Simulation summary

Task: estimate the HSE06 under pressure (with r2SCAN's cells and pressures) result for AgHgF3 (R3c).
Answer: HSE06 volume deformation potential of the minimum direct band gap 1.19 eV

Task: estimate the r²SCAN result for Th3OsAs2 (P4/nmm).
Answer: atomic volume 26.6 Å3/atom

Q: What does r²SCAN give for Cs7NaPdP (Cmcm)?
A: The atomic volume is 86.3 Å3/atom.

Task: estimate the GGA-PBE result for CsIr2O6 (Fd-3m).
Answer: maximum local magnetic moment 0.15 μB, μ_0M 0.08 T, magnitude of the spin polarisation P at the Fermi energy 1 % and energy gain of the FM state over the most stable alternative spin configuration 5 meV per magnetic atom

Task: estimate the r²SCAN result for zinc hexafluorozirconate (ZnZrF6) (R-3).
Answer: theoretical density 3.82 g/cc, E_compound − E_competing phases 15 meV atom⁻¹ and cohesive energy (E_coh) 5.04 eV atom⁻¹

Task: estimate the GGA-PBE result for ZrSnF6 (Fm-3m).
Answer: total magnetic moment per atom 0.00 μB per atom

Task: estimate the HSE result for NaLi2NbO4 (sodium lithium niobium oxide) (P3_121).
Answer: total magnetic moment per atom 0.00 μB per atom

Task: estimate the r²SCAN result for Cs2PdI6 (cesium palladium iodide) (I4/mmm).
Answer: atomic volume 42.6 Å3/atom

Q: What does r²SCAN give for Ag3BiS3 (silver bismuth sulfide) (R3c)?
A: The total magnetic moment per atom is 0.00 μB per atom.

Task: estimate the r2SCAN+rVV10 result for AgTcCl6 (silver technetium chloride) (Pc).
Answer: theoretical density 3.63 g/cc, E_compound − E_competing phases -14 meV atom⁻¹ and cohesive energy (E_coh) 3.09 eV atom⁻¹

Q: What does r2SCAN+rVV10 give for Mn2BaOS2 (P4/mmm)?
A: The maximum local magnetic moment is 3.87 μB, the μ_0M is 0.00 T and the energy gain of the FM state over the most stable alternative spin configuration is -197 meV per magnetic atom.

Q: What does GGA-PBE give for Fe4Ir2GaAs (P-4m2)?
A: The E_f is -0.07 eV atom⁻¹.